First-principles data

With PW91, we obtain for cubic barium ruthenium trioxide (same cell size and shape as SrRuO3) a density of states within about 0.2 eV of the Fermi level of 0.591 states/eV per atom, a spin polarisation near the Fermi level of 0.75 % and a largest spin moment on one atom of 0.868 μB.
Calculations on MoBiI [P-6m2] with RPBE yield a density of states within about 0.2 eV of the Fermi level of 1.181 states/eV per atom.